Simulation summary

unmodified silver (111), ordered monolayer of the thiol C18H38S (R-SH → RS* + ½ H2, R = octadecyl), molecular coverage 5.56 nm⁻², 2 per periodic cell; BEEF-vdW on rev-vdW-DF2 geometries (remark: not checked against measurements; without the metal adatoms that real thiolates bind); monolayer formation energy per molecule from the uncoated substrate and the vapor (negative values favorable) -1.42 eV
gaseous ZrCl3(OEt)⁺, doublet, cation of: trichloro(ethoxo)zirconium; ωB97X-D3(BJ); zero-point energy correction 1.902 eV
SiClI* dissociation to SiCl* + I* on Si-terminated RhSi(011), a MnP-type structure indexed with b < a < c; RPBE//rev-vdW-DF2; ETS − EIS, with the adsorbed reactant as initial state 0.29 eV
SiCl3N(C(CH3)(NCH3))(CH3) adsorbed on Co/Si-terminated CoSi(100); detailed balance with unit sticking on rev-vdW-DF2 (remark: this method missed its lab check on binding energies; a lower, chelated state may have been missed); log10(k_des/s⁻¹) at 200 °C 6.7; log10(k_des/s⁻¹) at 300 °C 8.9; log10(k_des/s⁻¹) at 400 °C 10.5
[Fe(C2H4NO2)(H2O)4]²⁺(aq), octahedral, sextet, ligand bound by 1 O on N and 1 carbonyl O, protonated at amide N; ligand, in any protonation state: acetohydroxamate; B3LYP-D4/C-PCM with no outer waters; O-H bond distance (most positive H) 0.972 Å; zero-point energy (ZPE) 439.9 kJ/mol; ligancy of Fe 6
gaseous trimethylaluminium (AlMe3), C atom (bonded to 3 H and Al; one of 3 alike), isolated molecule; RPBE ΔSCF on r2SCAN+rVV10 geometries (remark: its lab check passed, but lacked some of these elements); C 1s BE (vs. E_vac, one-point calibration to experiment) 289.44 eV; C 1s binding energy shift relative to C bonded to 4 H in gas-phase CH4 -1.40 eV
ordered Hf0.5Zr0.5O2 in Pc, monoclinic, Al dopant on a Zr site, polar orthorhombic phase, Hf and Zr in alternate (001) planes, charge 0, spin 1/2, about C1 symmetry, nucleus: Zr with 7 O at 2.03 to 2.31 Å, 4.79 Å from the atom with the most spin; PBEsol on HSE06 geometries (remark: a lower, rearranged state exists; the isotropic part is numerically unsure by about 3 MHz; the isotropic part lacks core polarization); isotropic component of the ⁹¹Zr hyperfine tensor -2.58 MHz
bare Mo(110) slab, reaction Mo(PhEt)2 → Mo(PhEt)* + PhEt* (Mo(PhEt)2 = bis(ethylbenzene)molybdenum) at a full inhibitor layer of 3-hexyne (bound by hexyne → C6H9* + ½ H2; 3.3 per nm²), 1.54 nm² of surface per supercell; optB88-vdW//r2SCAN+rVV10 (remark: not checked against measurements; a structure isn't fully relaxed; a surface atom is drawn up, over an unknown barrier; from a constrained structure, not a true saddle; its electronic state is in doubt; the inhibitors move aside, over an unknown barrier); energy of the transition state with respect to the separated reactants 7.84 eV; ΔETS = ETS(with inhibitor) − ETS(without inhibitor), best site on each surface 10.77 eV
3C-silicon carbide in F-43m, cubic, Te dopant on a C site, q = +2, no scattering by free electrons or holes; HSE06 (partly with r2SCAN force constants) + T-matrix and Boltzmann transport (remark: the same calculation in r2SCAN missed its lab check on dopants that give free carriers; the defect's scattering is probably a little low; may not be converged in the phonon mesh); defect concentration for a 10% reduction in lattice thermal conductivity at 300 K 1.4e+18 per cm³; defect concentration for a 50% reduction in lattice thermal conductivity at 300 K 3.6e+19 per cm³
H-terminated Si0.5Ge0.5(100)-(2×1) (one H per dimer atom) after addition of 4.9 HCl per nm², recoil ejection of GeH2 from the surface, kick along the outward normal to the group GeH2 as a whole, which has 1 Ge-Si and 1 Ge-Ge bonds to the surface and whose Ge lies 3.36 Å below the highest atom, 1.22 nm² cell at 0 K; RPBE on r2SCAN geometries (remark: not checked against measurements); unrelaxed binding energy of GeH2 (cost of removal as a neutral unit, all atoms fixed) 3.50 eV
amorphous Si3N4 with 4.3 NH2 and 4.3 NH per nm², reaction N-H* + RuCpEt(CO)2 → N-Ru(C5H5)(CO)2* + C2H6 (RuCpEt(CO)2 = dicarbonyl(cyclopentadienyl)(ethyl)ruthenium), 1.16 nm² cell; HSE06-D3(BJ)//r2SCAN+rVV10 (remark: not checked against measurements; its edge-sharing tetrahedra may be unusually reactive; one patch of a glass that a learned potential made; the slab has a lower form); reaction energy from the separated reactants to the adsorbed products 0.46 eV; overall reaction energy, separated reactants to separated products 0.86 eV; energy of the separated products relative to the separated reactants, with surface annealing 0.45 eV; desorption energy E_des of the gas-phase product 0.39 eV
bond scission in SiICH3* yielding SiCH3* + I* on hexagonal MoSi2(10-11) terminated by Si atoms; RPBE//rev-vdW-DF2; ETS − EIS, with the adsorbed reactant as initial state 0.22 eV
conversion of HF and SiF(GeH3)3 to SiF2(GeH3)2 and GeH4 in an aqueous medium, 1 M undissociated species in pure water, implicit solvent only; PBE0-D3(BJ)/SMD//B3LYP-D4 (remark: checked against only a few measurements; the continuum hydrates HF too weakly); reaction free energy at 25 °C -97.6 kJ/mol
electron-induced heterolytic cleavage AsClBr → AsBr⁺ + Cl⁻ in the gas phase; CCSD(T)//ωB97X-D3(BJ) (remark: not checked against measurements); thermodynamic threshold (T = 0 K) 8.25 eV
hydroxylated α-cristobalite SiO2(101) with 4.9 single silanols per nm², reaction O-Zr(C5H5)(NMe2)2* + O3 → O-Zr(C5H5)(NMe2)(NMeCH2-OOOH)* (oxidant's insertion; following O-H* + ZrCp(NMe2)3 → O-Zr(C5H5)(NMe2)2* + HNMe2; the grafted Zr is bonded to one O of the surface), slab model with a 1.63 nm² lateral cell; HSE06-D3(BJ)//r2SCAN+rVV10 (remark: not checked against measurements); ΔE_rxn from the separated reactants to the product -2.14 eV; E(product, best site found) − E(separated reactants) -2.60 eV
Al(CH3)I adsorbed on Al/Sc-terminated Al3Sc(111); r2SCAN+rVV10//rev-vdW-DF2 (remark: the same calculation in rev-vdW-DF2 missed its lab check); E_f (vs. Al(s), CH4(g), HI(g), H2(g)) -1.78 eV